SrNiF6 (strontium nickel fluoride) [R-3m, rhombohedral], (11-20) surface, 10.7 Å thick film | DFT-PBEsol | electron affinity 7.64 eV